First-principles data

amorphous InGaZnO4, O atom (of a hydroxyl; neighbours Zn at 2.07 Å (which has 5 O), Zn at 2.09 Å (5 O), In at 2.26 Å (7 O); H at 0.988 Å; 0.99 Å from the defect) at interstitial H (charge +1; as a hydroxyl; nearest metals Zn at 2.2 Å, Zn at 2.4 Å, Zn at 2.7 Å, In at 2.7 Å and In at 2.9 Å)
functional: r²SCAN ΔSCF
remark: a learned potential made the glass; without the cell's charged background, about 0.2 eV higher per unit of positive charge
O 1s core-level shift (CLS) from the mean O binding energy in the pristine film: 0.75 eV